DFT results

Compound  Space group  Theory  Calculated density [g/cm^3]  Energy relative to competing phases [meV per atom]  E_coh per atom [eV/atom]
Rb2ZnSiTe4  No. 121  r2SCAN  4.68  7  2.84